DFT results

formula; case; method; remark; result
reaction Ni(dmap)2(g) + 2 SiH3CH3(g) → NiSi2(s) + CH3N(CH3)CH2C(CH3)O(g) + CH3NCH2(g) + HCHO(g) + C2H2(g) + 5 H2(g) + 2 CH3(g); dmap: 1-dimethylamino-2-propoxide; ωB97M-V with measured sublimation enthalpies and rev-vdW-DF2's formation energy of the solid; this method missed its lab check; reaction enthalpy at 298 K 7.73 eV
elementary step CHCCH* + O* → CHCC* + OH* on Mo(321); -; harmonic transition-state theory on rev-vdW-DF2; this method missed its lab check on barriers; "log10 of the forward rate constant in s⁻¹ (200 °C, per site at unit coverages) -0.5; log10 of the forward rate constant in s⁻¹ (300 °C, per site at unit coverages) 1.9; log10 of the forward rate constant in s⁻¹ (400 °C, per site at unit coverages) 3.6; log10 of the backward rate constant in s⁻¹ (300 °C, per site at unit coverages) 4.1"